Simulation summary

LDA predicts that CuAu2Pt3 (space group No. 164) has a DOS within ~0.2 eV of E_F of 0.540 states/eV per atom. AM05 predicts that V2Ba2Se2OF2 (space group No. 139) (+1.5% uniaxial strain along [100]) (remark: not the ground state) has a DOS within ~0.2 eV of E_F of 0.530 states/eV per atom, a DOS spin polarization near E_F of 25.12 % and a max. atomic spin moment m_s of 1.410 μ_B. LDA gives PbZrTe (space group No. 129) a DOS within ~0.2 eV of E_F of 0.306 states/eV per atom. v2-sregTM gives SnOs2MnSc2 (space group No. 164) a DOS within ~0.2 eV of E_F of 0.261 states/eV per atom, a DOS spin polarization near E_F of -32.63 % and a max. atomic spin moment m_s of 3.228 μ_B. r2SCAN predicts that PtTiCuAl (space group P42/mmc) has a DOS within ~0.2 eV of E_F of 0.424 states/eV per atom, a DOS spin polarization near E_F of 20.98 % and a max. atomic spin moment m_s of 0.678 μ_B. LDA predicts that YZnNiSn2 (space group I-4m2) (on the lattice of YZnNiGe2) has a DOS within ~0.2 eV of E_F of 0.210 states/eV per atom. LDA gives NbHf3C2N2 (space group No. 187) (on the lattice of Hf3ZrC2N2) a DOS within ~0.2 eV of E_F of 0.255 states/eV per atom. WC predicts that LaCa4Mg (space group P4/mmm) (remark: doubtful) has a DOS within ~0.2 eV of E_F of 1.478 states/eV per atom. LDA predicts that AuAgS2 (space group No. 12) has a DOS within ~0.2 eV of E_F of 0.177 states/eV per atom and an average Fermi velocity of 4.769 10⁵ m/s. r2SCAN-L gives NbVSiGe (space group No. 25) (on the lattice of TiNbSiGe) a DOS within ~0.2 eV of E_F of 0.706 states/eV per atom and an average Fermi velocity of 4.253 10⁵ m/s. r2SCAN-L predicts that Zr3GaC (space group Pm-3m) has a DOS within ~0.2 eV of E_F of 0.468 states/eV per atom. r2SCAN predicts that SnPtPd2 (space group No. 123) has a DOS within ~0.2 eV of E_F of 0.223 states/eV per atom and an average Fermi velocity of 3.050 10⁵ m/s. r2SCAN gives Sc2AsO2 (space group No. 139) a DOS within ~0.2 eV of E_F of 0.127 states/eV per atom. LDA predicts that Ga2In2SbAs3 (space group No. 156) has a DOS within ~0.2 eV of E_F of 0.032 states/eV per atom. r2SCAN+SOC predicts that Sc3MgN (space group No. 221) has a DOS within ~0.2 eV of E_F of 0.915 states/eV per atom. LDA predicts that Al4Ag (space group No. 166) (+2% uniaxial strain along [11-20]) has a DOS within ~0.2 eV of E_F of 0.330 states/eV per atom, a total energy per atom referenced to zero strain of 2.540 meV per atom and a tension-positive uniaxial stress of 2.369 GPa. LDA predicts that Heusler MgInPd2 has a DOS within ~0.2 eV of E_F of 0.370 states/eV per atom and an average Fermi velocity of 9.630 10⁵ m/s. PBEsol predicts that AlNi4PdP (space group No. 123) has a DOS within ~0.2 eV of E_F of 0.185 states/eV per atom, a Voigt–Reuss–Hill shear modulus of 98.72 GPa, a polycrystalline Young's modulus (Hill) of 255.4 GPa, a second-order elastic constant C11 of 310.8 GPa, a second-order elastic constant C12 of 168.7 GPa and a second-order elastic constant C13 of 140.5 GPa. optB88-vdW predicts that CuBa2O2F2 (space group No. 139) (+1.8% shear strain between [110] and [001]) has a DOS within ~0.2 eV of E_F of 0.107 states/eV per atom. WC gives GaHf2Sb3 (space group No. 115) (at 1.5 GPa) a DOS within ~0.2 eV of E_F of 0.366 states/eV per atom. PBEsol gives NiMoTi2 (space group No. 123) a DOS within ~0.2 eV of E_F of 0.900 states/eV per atom, an average Fermi velocity of 2.973 10⁵ m/s, a Voigt–Reuss–Hill shear modulus of 49.67 GPa, a polycrystalline Young's modulus (Hill) of 136.2 GPa, a second-order elastic constant C11 of 253.8 GPa and a second-order elastic constant C12 of 166.5 GPa. BEEF-vdW predicts that Ir7Ta (space group No. 225) has a DOS within ~0.2 eV of E_F of 0.852 states/eV per atom, a Voigt–Reuss–Hill shear modulus of 197.6 GPa, a polycrystalline Young's modulus (Hill) of 490.8 GPa, a second-order elastic constant C11 of 522.6 GPa, a second-order elastic constant C12 of 214.2 GPa and a second-order elastic constant C44 of 233.2 GPa. OFR2 gives PtZrSe3Te (space group No. 156) a DOS within ~0.2 eV of E_F of 0.165 states/eV per atom. WC predicts that Rh3Sb (space group P63/mmc) has a DOS within ~0.2 eV of E_F of 0.772 states/eV per atom. HSE06 gives IrAg2CuAl4 (space group P3m1) (-1.6% uniaxial strain along [11-20]) a DOS within ~0.2 eV of E_F of 0.182 states/eV per atom, a total energy per atom referenced to zero strain of 1.729 meV per atom and a tension-positive uniaxial stress of -1.941 GPa. PBEsol+SOC predicts that Ni2Mo3 (space group No. 12) (on the lattice of Fe3Ni2) has a DOS within ~0.2 eV of E_F of 0.400 states/eV per atom. r2SCAN gives Ni2Sc2Ge (space group No. 71) (+2% biaxial strain in the (010) plane) a DOS within ~0.2 eV of E_F of 0.665 states/eV per atom, a total energy per atom referenced to zero strain of 8.514 meV per atom and a mean biaxial stress (tension positive) of 4.257 GPa. HSE06 predicts that BaZn2Sn3 (space group P6/mmm) (remark: doubtful: the k-mesh, or the interpolation on it, may be too coarse) has a DOS within ~0.2 eV of E_F of 0.383 states/eV per atom. r2SCAN+SOC predicts that MgRuGa (space group Pmmm) has a DOS within ~0.2 eV of E_F of 0.563 states/eV per atom. r2SCAN predicts that GaRuAl (space group No. 63) (on the lattice of MgRuGa) (remark: doubtful: the average over energy may be far from the value at the Fermi level itself, and can even change the other way) has a DOS within ~0.2 eV of E_F of 0.271 states/eV per atom. r2SCAN+SOC gives SiSe2F5 (space group No. 12) (+0.75% shear strain between [100] and [010]) a DOS within ~0.2 eV of E_F of 0.111 states/eV per atom. r2SCAN+SOC gives GaOsSr2 (space group No. 160) a DOS within ~0.2 eV of E_F of 0.717 states/eV per atom.